DFT results

Calculations on Ba4SiP4 (P-43n) with the study of doping limits (r²SCAN, against HSE06's band edges) yield a p-type doping limit above the valence-band top of 0.19 eV and a n-type doping limit below the conduction-band bottom of 0.13 eV.